{"formula": "CuYCaTe₃", "sg": "#11", "xc": "r²SCAN+rVV10", "mass-specific isochoric heat capacity at 298 K [kJ/(kg K)]": 0.253}
{"formula": "Ba₃P₄", "sg": "#43", "xc": "r²SCAN+rVV10", "mass-specific isochoric heat capacity at 298 K [kJ/(kg K)]": 0.304}
{"formula": "Eu₄OCl₆", "sg": "#186", "xc": "r²SCAN+rVV10", "mass-specific isochoric heat capacity at 298 K [kJ/(kg K)]": 0.310}
{"formula": "Ta₆Mg₃O₁₁", "sg": "#164", "xc": "r2SCAN", "mass-specific isochoric heat capacity at 298 K [kJ/(kg K)]": 0.288}
{"formula": "Ba₃P₂Se₄O₄", "sg": "#2", "xc": "r2SCAN", "mass-specific isochoric heat capacity at 298 K [kJ/(kg K)]": 0.313}
{"formula": "Ca₃K₂Si₃O₁₀", "sg": "#15", "xc": "r2SCAN", "mass-specific isochoric heat capacity at 298 K [kJ/(kg K)]": 0.735}
{"formula": "chalcopyrite AlAgS₂", "xc": "r2SCAN", "mass-specific isochoric heat capacity at 298 K [kJ/(kg K)]": 0.440}
{"formula": "ScRa₂O₃F", "sg": "#107", "xc": "r2SCAN", "mass-specific isochoric heat capacity at 298 K [kJ/(kg K)]": 0.270}
{"formula": "MgZn3S4", "sg": "Pm", "xc": "r2SCAN", "mass-specific isochoric heat capacity at 298 K [kJ/(kg K)]": 0.512}
{"formula": "MgCa₄Te₅", "sg": "#166", "xc": "r²SCAN+rVV10", "mass-specific isochoric heat capacity at 298 K [kJ/(kg K)]": 0.292}
{"formula": "Ga₄MnMgSe₈", "sg": "#81", "xc": "r²SCAN+rVV10", "mass-specific isochoric heat capacity at 298 K [kJ/(kg K)]": 0.331}
{"formula": "ZnNa₂Ge₂S₆", "sg": "#9", "xc": "r2SCAN", "mass-specific isochoric heat capacity at 298 K [kJ/(kg K)]": 0.551}
{"formula": "NbK₂F₇", "sg": "#14", "xc": "r2SCAN", "mass-specific isochoric heat capacity at 298 K [kJ/(kg K)]": 0.692}
{"formula": "BaGeSiS₄", "sg": "#11", "xc": "r²SCAN+rVV10", "mass-specific isochoric heat capacity at 298 K [kJ/(kg K)]": 0.420}
{"formula": "Ag₂S", "sg": "#18", "xc": "r²SCAN+rVV10", "mass-specific isochoric heat capacity at 298 K [kJ/(kg K)]": 0.288}
{"formula": "Mn₂GeSe₄", "sg": "#121", "xc": "r²SCAN+rVV10", "mass-specific isochoric heat capacity at 298 K [kJ/(kg K)]": 0.330}
{"formula": "CrCoF₆", "sg": "#2", "xc": "r²SCAN+U", "mass-specific isochoric heat capacity at 298 K [kJ/(kg K)]": 0.720}
{"formula": "RhOF", "sg": "#59", "xc": "r²SCAN+rVV10", "mass-specific isochoric heat capacity at 298 K [kJ/(kg K)]": 0.406}
{"formula": "FeSO₃", "sg": "#148", "xc": "r²SCAN+U", "mass-specific isochoric heat capacity at 298 K [kJ/(kg K)]": 0.657}
{"formula": "BiCa₄SbO", "sg": "#107", "xc": "r²SCAN+rVV10", "mass-specific isochoric heat capacity at 298 K [kJ/(kg K)]": 0.322}
{"formula": "PtZrGe", "sg": "#216", "xc": "r2SCAN", "mass-specific isochoric heat capacity at 298 K [kJ/(kg K)]": 0.197}
{"formula": "FeN₄H₁₀S₂O₈", "sg": "#2", "xc": "r²SCAN+U+rVV10", "mass-specific isochoric heat capacity at 298 K [kJ/(kg K)]": 0.896}
{"formula": "TiPdF₆", "sg": "#148", "xc": "r2SCAN", "mass-specific isochoric heat capacity at 298 K [kJ/(kg K)]": 0.618}
{"formula": "BaAs₂F₁₂", "sg": "#1", "xc": "r²SCAN+rVV10", "mass-specific isochoric heat capacity at 298 K [kJ/(kg K)]": 0.565}
{"formula": "Sn₂MnSr₂O₈", "sg": "#12", "xc": "r²SCAN+U", "mass-specific isochoric heat capacity at 298 K [kJ/(kg K)]": 0.420}
{"formula": "Ca₃GeN₃", "sg": "#148", "xc": "r2SCAN", "mass-specific isochoric heat capacity at 298 K [kJ/(kg K)]": 0.605}
{"formula": "NaCl-type TbN", "xc": "r2SCAN", "mass-specific isochoric heat capacity at 298 K [kJ/(kg K)]": 0.245}
{"formula": "Bi₂SrLi₄", "sg": "#166", "xc": "r2SCAN", "mass-specific isochoric heat capacity at 298 K [kJ/(kg K)]": 0.298}
{"formula": "ZnPr₂BaO₅", "sg": "#140", "xc": "r2SCAN", "mass-specific isochoric heat capacity at 298 K [kJ/(kg K)]": 0.341}
{"formula": "NbCu₃Te₂Se₂", "sg": "#35", "xc": "r²SCAN+rVV10", "mass-specific isochoric heat capacity at 298 K [kJ/(kg K)]": 0.272}
{"formula": "Y₂Si₄CN₆", "sg": "#14", "xc": "r2SCAN", "mass-specific isochoric heat capacity at 298 K [kJ/(kg K)]": 0.515}
{"formula": "MgCaK₂Sb₂", "sg": "#115", "xc": "r²SCAN+rVV10", "mass-specific isochoric heat capacity at 298 K [kJ/(kg K)]": 0.374}